Computed values

The 237Np Mössbauer spectrum of Rh2NpGe2 [I4/mmm] was studied in DFT-r2SCAN, where its isomer shift against NpAl2 (Np) equals 20 mm/s.
Sc2CoO4 [Fd-3m] was studied in DFT-HSE06, where its calculated band gap equals 4.77 eV.